formula, system, functional, remark, result
"SiO₂(101) (α-cristobalite, 4.9 single silanols/nm²)", "band of the Si-O stretch of OH bonded to In and Si (one mode per cell) at the reacting site after the step O-SiMe3* + InMe3 → O-InMe2* + SiMe4 (earlier: SiMe3(NMe2) binds at O-H and loses NMe2 as HNMe2), computational cell 1.6 nm² in area", r2SCAN+rVV10, not checked against measurements; the product may have lower forms, "infrared intensity (per cell, field normal to the surface) 61 km/mol"
pristine Mo(110), "band of the bend of CH bonded to two C and Mo (mixed with the C-C stretch of CH bonded to two C and Mo; the higher in wavenumber of 2 such; one mode per cell) at the reacting site after the step RuCp2 → Ru(C5H5)* + C5H5*, computational cell 1.1 nm² in area", rev-vdW-DF2, not checked against measurements; the product may have lower forms, "infrared intensity (per cell, field normal to the surface) 0.0 km/mol"
bare Ir(111), "band of the bend of SiH bonded to three Ir (the lower in wavenumber of 2 such; one mode per cell) at the reacting site after the step SiH2Cl* → SiH2* + Cl* (earlier: SiH2Cl2 dissociates at its bond to Cl), 1.0 nm² cell", PBEsol, "not checked against measurements; one H had left the Si atom beforehand, which the equation doesn't show; the product may have lower forms", "infrared intensity (per cell, field normal to the surface) 0.0 km/mol"
"OH-covered monoclinic HfO₂(-111) (2.3 terminal OH nm⁻², 2.3 bridging OH nm⁻²)", "band of the bend of OH bonded to Hf (one mode per cell) at the reacting site before the step O-H* + MoOCl4 → O-MoOCl3* + HCl, computational cell 1.3 nm² in area", r2SCAN+rVV10, "not checked against measurements; other bonds also changed, which the equation doesn't show", "infrared intensity (per cell, field normal to the surface) 23 km/mol"
"Si(100)-(2×1), with one H on each dimer atom", "band of the antisymmetric stretch of H bonded to Ru and Si (one mode per cell) at the reacting site after the step Si-H* + Ru(EtCp)(dmpd) → Si-Ru(EtCp)* + Hdmpd (dmpd = 2,4-dimethylpentadienyl), 1.2 nm² cell", r2SCAN+rVV10, not checked against measurements; the product may have lower forms, "infrared intensity (per cell, field normal to the surface) 7.8 km/mol"
hydroxyl-terminated hexagonal La₂O₃(0001) with a surface OH density of 10.0 nm⁻², "band of the bend of OH bonded to Hf and two La (the highest in wavenumber of 4 such; one mode per cell) at the reacting site before the step O-HfCl3* + H2O → O-HfCl2(OH)* + HCl (earlier: HfCl4 binds at O-H and loses Cl as HCl), computational cell 1.2 nm² in area", rev-vdW-DF2, not checked against measurements; one of several forms of this termination, "infrared intensity (per cell, field normal to the surface) 68 km/mol"
amorphous InGaZnO₄ surface carrying 6.9 × 10¹⁴ OH/cm², "band of the O-H stretch of OH bonded to Ga and Mo (one mode per cell) at the reacting site before the step O-MoO2Cl* + H2O → O-MoO2(OH)* + HCl (earlier: MoO2Cl2 binds at O-H and loses Cl as HCl), computational cell 1.2 nm² in area", rev-vdW-DF2, "not checked against measurements; one small patch, and a learned potential made the glass", "infrared intensity (per cell, field normal to the surface) 15 km/mol"
"SH/H-terminated Ge(100)-(2×1) (one of each per dimer, all SH on the same side of the dimer row)", "band of the umbrella of CH3 bonded to Si (3 modes per cell) at the reacting site after the step S-H* + SiMe3(NMe2) → S-SiMe3* + HNMe2, computational cell 1.3 nm² in area", rev-vdW-DF2, not checked against measurements; the product may have lower forms, "infrared intensity (per cell, field normal to the surface) 13 km/mol"
pristine β-Si₃N₄(0001), "band of the antisymmetric C-H stretch of CH3 bonded to N (the 2nd highest in wavenumber of 3 such; one mode per cell) at the reacting site after the step SiMe3(NMe2) → SiMe3* + NMe2*, computational cell 1.5 nm² in area", rev-vdW-DF2, not checked against measurements; the product may have lower forms, "infrared intensity (per cell, field normal to the surface) 4.4 km/mol"
pristine Ru(0001), "band of the rock of CH3 bonded to C (the 2nd highest in wavenumber of 5 such; 2 modes per cell) at the reacting site after the step SiH3(NiPr2) → SiH3* + NiPr2*, computational cell 1.0 nm² in area", PBEsol, not checked against measurements; the product may have lower forms, "infrared intensity (per cell, field normal to the surface) 0.2 km/mol"
clean Si0.5Ge0.5(001)-2×1, "band of the wag of SiH2 bonded to C and Si (mixed with the Si-C stretch of CH3 bonded to Si; rock of CH3 bonded to Si; one mode per cell) at the reacting site after the step SiH3CH3(g) → SiH2CH3* + H* (at the two atoms of one dimer (bare Si and bare Si)), 2.5 nm² cell", r2SCAN+rVV10, not checked against measurements; the product may have lower forms, "infrared intensity (per cell, field normal to the surface) 6.6 km/mol"
GaN(10-10) with NH₂ and H coadsorbed one per site on all first-layer Ga and N atoms respectively, "band of the bend of NH bonded to three Ga (the higher in wavenumber of 2 such; one mode per cell) at the reacting site before the step N-H* + SiMe3(NMe2) → N-SiMe3* + HNMe2, computational cell 1.0 nm² in area", PBEsol, "not checked against measurements; rough, from few k-points", "infrared intensity (per cell, summed over both in-plane directions) 70 km/mol"